{"compound": "orthorhombic Sc4InN5", "space_group": "Immm", "system": "(010) face, slab thickness = 4.6 Å", "method": "PBE", "CBM depth below vacuum [eV]": 2.81}
{"compound": "wurtzite cadmium(II) selenide", "space_group": "P63mc", "system": "(10-10) face, slab thickness = 3.7 Å", "method": "HSE06@PBE", "CBM depth below vacuum [eV]": 3.59, "observed": "CdSe (P63mc): electron affinity = 4.95 eV (approximate value)"}
{"compound": "15R-zinc monosulfide", "system": "(11-20) face, slab thickness = 3.8 Å", "method": "HSE06+D4", "CBM depth below vacuum [eV]": 2.73, "observed": "ZnS (phase not stated): electron affinity = 3.9 eV (300 K)"}
{"compound": "GaAlP2", "space_group": "P3m1", "system": "(11-20) surface, 9.6 Å film", "method": "r2SCAN", "CBM depth below vacuum [eV]": 3.83}
{"compound": "NaCl-type barium monosulfide", "system": "(110) face, slab thickness = 13.7 Å", "method": "r2SCAN", "CBM depth below vacuum [eV]": 1.77, "observed": "BaS (cubic, Fm-3m): electron affinity = 0.84 eV (800 K)"}
{"compound": "HfO2", "space_group": "Pca21", "system": "(010) surface, 10.0 Å film", "method": "PBE", "CBM depth below vacuum [eV]": 3.44, "observed": "HfO2 (phase not stated): electron affinity = 2.5 eV"}
{"compound": "trigonal lead metaantimonate", "space_group": "P-31m", "system": "(11-20) face, slab thickness = 8.1 Å", "method": "PBE", "CBM depth below vacuum [eV]": 4.92}
{"compound": "1T-HfS2", "space_group": "P-3m1", "system": "sheet, 3 layers", "method": "HSE06@PBE", "CBM depth below vacuum [eV]": 4.84}
{"compound": "norsethite BaMgC2O6", "space_group": "R-3m", "system": "(11-20) face, slab thickness = 5.0 Å", "method": "PBEsol", "CBM depth below vacuum [eV]": 2.44}
{"compound": "2H-gallium monosulfide", "system": "nanosheet, 1L", "method": "LDA", "CBM depth below vacuum [eV]": 4.13}
{"compound": "ZnHgSSe", "space_group": "R3m", "system": "(11-20) surface, 6.1 Å film", "method": "PBEsol", "CBM depth below vacuum [eV]": 4.37}
{"compound": "tetragonal BaO2", "space_group": "I4/mmm", "system": "(110) surface, 10.7 Å film", "method": "r2SCAN", "remark": "doubtful: the cell, or its vacuum, may be too small for this result", "CBM depth below vacuum [eV]": 0.44}